{"compound": "amorphous SiO2 surface with 4.1 OH groups per nm²", "system": "band of the Hf-O stretch of OH bonded to Hf (one mode per cell) at the reacting site after the step (O)2HfCl2* + H2O → (O)2HfCl(OH)* + HCl (earlier: HfCl4 binds at O-H and loses Cl as HCl, then the grafted group loses Cl as HCl to another O-H), in-plane cell area of 1.5 nm²", "method": "r2SCAN+rVV10", "remark": "such values missed their lab check in r2SCAN+rVV10; one small patch, and a learned potential made the glass; the product may have lower forms; less sure, as it couples to atoms that were held", "harmonic frequency [cm^-1]": 724, "vibrational wavenumber in the harmonic approximation with hydrogen exchanged for deuterium [cm^-1]": 701}